We ran HSE06+D3(BJ) on ZrHfSe2Te2 [C2/m] and found that its computed VBM–CBM gap is 0.00 eV. When MgZn3Te2SSe [Amm2] is calculated with hybrid DFT (HSE06), the computed VBM–CBM gap is 1.97 eV. When K4RbF5 [C2/m] is calculated with hybrid DFT (HSE06), the computed VBM–CBM gap is 7.97 eV. When SnCaNa2STe3 [Cm] (+2% (100) biaxial strain) is calculated with hybrid DFT (HSE06), the computed VBM–CBM gap is 1.78 eV. When Pt5CdAs [P4/mmm] is calculated with hybrid DFT (HSE06), the computed VBM–CBM gap is 0.00 eV. We ran M06-SX on Cd3SSe2 [P3m1] and found that its computed VBM–CBM gap is 1.63 eV. When ZnHg3MgTe5 [R3m] (under 6 GPa) is calculated with HISS, the computed VBM–CBM gap is 1.24 eV. When BaZnO2 [Cmcm] (at 8 GPa) is calculated with B3LYP, the computed VBM–CBM gap is 4.41 eV. When cubic distrontium silicide (+0.8% (001) biaxial strain) is calculated with vdW-DF-cx, the computed VBM–CBM gap is 0.84 eV. When MoLuO4Cl [P-1] (-1% (001) biaxial strain) is calculated with DSH+SOC, the computed VBM–CBM gap is 5.53 eV. When La2AsS [P4/mmm] is calculated with N12, the computed VBM–CBM gap is 0.00 eV. We ran hybrid DFT (HSE06) on HfSr2S4 [Pbam] and found that its computed VBM–CBM gap is 2.43 eV. We ran SCAN on GaZn2NaO4 [I-42m] (+2% (110) biaxial strain) and found that its computed VBM–CBM gap is 2.00 eV. We ran DFT (PBEsol) on HfK2TeO6 [Fm-3m] (-2.4% strain applied along the [001] axis) and found that its computed VBM–CBM gap is 2.55 eV. When ZnHgCd4Te6 [P3m1] is calculated with DFT (PBEsol), the computed VBM–CBM gap is 0.26 eV. When ZnMgHgS2Se [Pm] is calculated with DFT (LDA), the computed VBM–CBM gap is 0.25 eV. We ran GW (G0W0 from PBEsol) on Zn5MgTe6 [P3m1] (+0.8% (10-10) biaxial strain) and found that its computed VBM–CBM gap is 2.11 eV. When AgY2Sc [P4/mmm] (on the lattice of MgY2Sc) is calculated with DFT (r2SCAN), the computed VBM–CBM gap is 0.00 eV. When SnNi2Er2 [Immm] is calculated with DFT (PBEsol) (remark: not the ground state), the computed VBM–CBM gap is 0.00 eV. We ran HSE06+D3(BJ) on VTe4 [C2/c] (remark: doubtful) and found that its computed VBM–CBM gap is 0.25 eV. We ran r²SCANh on FeLa2KO6 [R-3] and found that its computed VBM–CBM gap is 2.37 eV. When Al3PSb2 [Imm2] is calculated with PBE0-1/3+SOC, the computed VBM–CBM gap is 2.50 eV. We ran DFT (r2SCAN) on ScGe2SbSe2S3 [Cm] and found that its computed VBM–CBM gap is 0.98 eV. When Zn2CdS3 [I-4m2] ((001) in-plane biaxial strain of +2.25%, no out-of-plane cell relaxation) is calculated with DFT (r2SCAN), the computed VBM–CBM gap is 2.00 eV.